{"formula": "infinite-layer CuCaO2", "case": "Cd substitutional on Cu, 25% Cd substitution", "xc": "r2SCAN meta-GGA", "unit cell dimension a [Å]": 3.936, "cell length c [Å]": 3.151, "average bond length at the dopant site (4 nearest neighbors) [Å]": 2.134, "ΔV_atom/V_atom [%]": 5.012}
{"formula": "BiSb2Te4", "sg": "R-3m", "xc": "rVV10", "remark": "doubtful", "density of states N(E) averaged over approximately E_F ± 0.4 eV [states/eV per atom]": 0.494}
{"formula": "ZrTi3Ni8", "sg": "Immm", "xc": "EAM (force field)", "remark": "doubtful: it relaxed to a cell whose proportions differ from the given one's by over 8%", "compression modulus [GPa]": 133}
{"formula": "Sc3Ga4Ge2", "sg": "P-62m", "case": "(10-10) surface, 11.9 Å film", "xc": "DFT (PBEsol)", "surface energy per unit area [J m-2]": 1.08}
{"formula": "Sb2Se2Te", "sg": "R3m", "case": "Si substituting for Se (6-fold site), 1 in 14", "xc": "rVV10", "ΔE_sub [eV]": 2.29}
{"formula": "NiAu5Cu6", "sg": "Cmmm", "case": "(010) surface, 17.5 Å film", "xc": "r2SCAN meta-GGA", "density of states N(E) averaged over approximately E_F ± 0.2 eV [states/eV per atom]": 0.278}
{"formula": "H2Al2TeSeO10", "sg": "C2", "xc": "HSE06 hybrid DFT", "theoretical band gap [eV]": 4.28}
{"formula": "Sc2InN3", "sg": "Cmcm", "case": "(001) surface, 6.8 Å film", "xc": "PET-OMAD-S+D3(BJ) (machine-learned potential)", "surface energy per unit area [J m-2]": 1.68}
{"formula": "ordered NbW0.8Mo0.2 (110) surface", "sg": "P4/mmm", "case": "4.5 Å thin film", "xc": "HSE06 hybrid DFT", "work function φ [eV]": 4.52}
{"formula": "SnIrSe", "sg": "P21/c", "case": "Bi substitutional on Sn, 1 out of 12", "xc": "HSE06 hybrid DFT", "theoretical widest band gap in the vicinity of the Fermi level [eV]": 0.687, "theoretical gap between the highest occupied and lowest unoccupied levels [eV]": 0.000}
{"formula": "bismuth diselenide", "sg": "C2/m", "case": "ultrathin sheet, 3L", "xc": "LAK", "theoretical minimum vertical band gap [eV]": 1.465}
{"formula": "Na3TaS4", "sg": "I-42m", "xc": "r2SCAN meta-GGA", "theoretical band gap [eV]": 3.14}
{"formula": "NbAgCs2S4 (010) surface", "sg": "Fddd", "case": "14.1 Å thin film", "xc": "HSE06 hybrid DFT", "surface energy per unit area [J m-2]": 0.18}
{"formula": "NbCrTe5", "sg": "P21/m", "case": "(001) surface, 20.1 Å film", "xc": "PBEsol+DMFT", "largest persistent d-electron local moment in the paramagnet [μ_B]": 3.503, "maximum instantaneous local moment of a d shell [μ_B]": 3.701}
{"formula": "Ra2ScSbO6", "sg": "Fm-3m", "case": "Hf substituting for Sc, 1 in 4", "xc": "r²SCAN+rVV10", "ΔE_sub [eV]": 1.49}
{"formula": "Sc4CoSb", "sg": "C2/c", "xc": "r2SCAN meta-GGA", "minimum distance between any two atoms [Å]": 2.603}
{"formula": "MnSc2S4", "sg": "I41/amd", "case": "Y substitutional on Sc, 1 out of 8", "xc": "DFT (PBEsol)", "remark": "not the ground state", "ΔE_sub [eV]": -0.21}
{"formula": "Ga2In2SSe3", "sg": "Pm", "xc": "r2SCAN meta-GGA", "remark": "doubtful: it includes the strain energy of another functional's geometry", "heat of formation [eV atom⁻¹]": -0.69}
{"formula": "Cu2CdSnSeTe3", "sg": "Cm", "xc": "MACE-MPA-0 (machine-learned potential)", "heat of formation [eV atom⁻¹]": -0.28}
{"formula": "AuAgK2S2 (010) surface", "sg": "C2/m", "case": "6.3 Å thin film", "xc": "HISS", "theoretical band gap [eV]": 3.48}
{"formula": "ordered Sr4As0.5P2.5", "sg": "I-4", "xc": "HSE06 hybrid DFT", "heat of formation [eV atom⁻¹]": -1.10}
{"formula": "IrMg3Ca2 (10-10) surface", "sg": "P63/mmc", "case": "10.2 Å thin film", "xc": "r2SCAN meta-GGA", "density of states N(E) averaged over approximately E_F ± 0.2 eV [states/eV per atom]": 0.640}
{"formula": "ordered Cd0.125Zn0.875O", "sg": "Amm2", "case": "Ni substitutional on Zn (site 1 of 4), 1 out of 14", "xc": "HSE06 hybrid DFT", "theoretical widest band gap in the vicinity of the Fermi level [eV]": 1.889, "theoretical gap between the highest occupied and lowest unoccupied levels [eV]": 1.889, "total magnetization of the cell [μ_B]": 2, "largest on-site spin moment [μ_B]": 1.730}
{"formula": "MgCs2Cl4 (100) surface", "sg": "I4/mmm", "case": "10.1 Å thin film", "xc": "HSE06 hybrid DFT", "ionisation energy [eV]": 6.52}